Relaxed structures from a DFT study of these cases:
- perovskite BaTiO3 with 6 Sr for Ba and 6 Zr for Ti in 8 formula units; one quasi-random cell, stress-free
- perovskite SrZrO3; stress-free

They can include metastable forms, forms that only their symmetry keeps from distorting, and reference structures, such as a clean host or a free molecule. Many lattices were held, and may come from another functional. Learned potentials proposed many of the starting structures, and made any amorphous part.

A crystal, started in the perovskite structure (2 Ba, 24 O, 6 Sr, 2 Ti and 6 Zr atoms), loosely relaxed in PBEsol with the lattice free:
40
Lattice="8.1389 0.0024 -0.0107 0.0024 8.1446 -0.001 -0.0106 -0.001 8.13" pbc="T T T"
O 2.178 1.679 0.012
O 2.206 6.489 0.013
Sr 4.158 0.04 0.136
Ba 8.108 0.028 0.077
O 6.002 2.149 0.084
Ba 8.038 4.082 0.071
O 5.99 5.937 0.079
O 2.232 4.072 1.671
O 6.17 8.06 1.911
O 8.066 2.119 2.018
O 8.07 5.978 1.998
Zr 2.046 2.044 2.062
Ti 6.067 2.169 2.08
Zr 2.051 6.113 2.057
Ti 6.093 6.238 2.053
O 4.143 1.853 2.15
O 5.98 3.989 2.238
O 4.144 6.216 2.172
O 1.922 0 2.451
Sr 4.213 0.013 3.978
O 6.156 1.794 4.001
Sr 4.052 4.109 4.003
Sr 8.077 4.111 3.985
O 6.179 6.271 4.003
Sr 8.093 0.027 4.053
O 1.959 2.503 4.059
O 1.949 5.672 4.061
O 2.368 0.015 5.674
O 6.463 4.069 5.908
O 4.082 2.463 6.002
O 4.081 5.701 5.985
O -0.003 1.696 6.108
Zr 6.083 2.04 6.085
Zr 2.053 2.052 6.081
Zr 2.053 6.133 6.083
Zr 6.085 6.111 6.093
O -0.003 6.461 6.121
O 5.693 8.142 6.248
O 1.784 4.087 6.483
Sr 4.051 4.105 8.086

A crystal, started in the perovskite structure (BaSr3TiZr3O12), relaxed in PBEsol with the lattice free:
{"group": "Cc", "cell": {"a": 11.482, "b": 11.49, "c": 8.166, "beta": 90.07}, "sites": [["Ba", "4a", 0.0039, 0.0002, 0.9968], ["O", "4a", 0.0229, 0.2749, 0.5001], ["O", "4a", 0.1029, 0.3951, 0.7926], ["O", "4a", 0.1197, 0.113, 0.247], ["O", "4a", 0.1318, 0.3654, 0.1931], ["O", "4a", 0.1403, 0.1341, 0.7506], ["O", "4a", 0.2461, 0.4552, 0.5008], ["O", "4a", 0.2525, 0.0015, 0.4912], ["O", "4a", 0.3564, 0.132, 0.241], ["O", "4a", 0.3598, 0.3606, 0.7931], ["O", "4a", 0.3812, 0.1081, 0.7464], ["O", "4a", 0.3815, 0.3817, 0.21], ["O", "4a", 0.4728, 0.2672, 0.5], ["Sr", "4a", 0.2511, 0.2395, 0.0071], ["Sr", "4a", 0.2521, 0.2369, 0.5083], ["Sr", "4a", 0.497, 0.0017, 0.0181], ["Ti", "4a", 0.2537, 0.001, 0.2671], ["Zr", "4a", 0.0001, 0.2517, 0.7524], ["Zr", "4a", 0.0006, 0.2516, 0.2515], ["Zr", "4a", 0.2466, 0.4992, 0.2533]]}

A crystal, started in the perovskite structure (BaSr3TiZr3O12), relaxed in r2SCAN+rVV10 with the lattice free:
{"group": "Cc", "cell": {"a": 11.517, "b": 11.526, "c": 8.179, "beta": 90.12}, "sites": [["Ba", "4a", 0.0037, 0.0002, 0.9977], ["O", "4a", 0.0227, 0.2751, 0.5002], ["O", "4a", 0.1061, 0.3918, 0.7949], ["O", "4a", 0.122, 0.115, 0.2478], ["O", "4a", 0.1303, 0.3671, 0.195], ["O", "4a", 0.1393, 0.1324, 0.7499], ["O", "4a", 0.2461, 0.4556, 0.5011], ["O", "4a", 0.2528, 0.0011, 0.4909], ["O", "4a", 0.3586, 0.13, 0.2419], ["O", "4a", 0.3616, 0.362, 0.7927], ["O", "4a", 0.3799, 0.1092, 0.7468], ["O", "4a", 0.3799, 0.3801, 0.2109], ["O", "4a", 0.4735, 0.2664, 0.5001], ["Sr", "4a", 0.25, 0.2402, 0.0062], ["Sr", "4a", 0.2514, 0.237, 0.5063], ["Sr", "4a", 0.4954, 0.0009, 0.0152], ["Ti", "4a", 0.2533, 0.0007, 0.2667], ["Zr", "4a", 0.0002, 0.252, 0.2515], ["Zr", "4a", 0.2463, 0.4994, 0.2528], ["Zr", "4a", 0.4997, 0.2481, 0.2519]]}

A crystal, started in the perovskite structure (BaSr3TiZr3O12), relaxed in LDA with the lattice free:
{"group": "Cc", "cell": {"a": 11.385, "b": 11.398, "c": 8.084, "beta": 90.13}, "sites": [["Ba", "4a", 0.0038, 0.0004, 0.9963], ["O", "4a", 0.025, 0.276, 0.5004], ["O", "4a", 0.1019, 0.3963, 0.7944], ["O", "4a", 0.12, 0.1128, 0.2473], ["O", "4a", 0.1318, 0.3654, 0.1897], ["O", "4a", 0.141, 0.1341, 0.7512], ["O", "4a", 0.2464, 0.4532, 0.5007], ["O", "4a", 0.2527, 0.0017, 0.493], ["O", "4a", 0.3562, 0.1323, 0.241], ["O", "4a", 0.3596, 0.3602, 0.7951], ["O", "4a", 0.3814, 0.3814, 0.2078], ["O", "4a", 0.3817, 0.1077, 0.7474], ["O", "4a", 0.4715, 0.2682, 0.5002], ["Sr", "4a", 0.2511, 0.2389, 0.0069], ["Sr", "4a", 0.2521, 0.2358, 0.5078], ["Sr", "4a", 0.4961, 0.002, 0.0185], ["Ti", "4a", 0.2534, 0.0009, 0.2662], ["Zr", "4a", 0.0002, 0.2519, 0.7525], ["Zr", "4a", 0.0007, 0.2519, 0.2516], ["Zr", "4a", 0.2464, 0.4992, 0.2528]]}
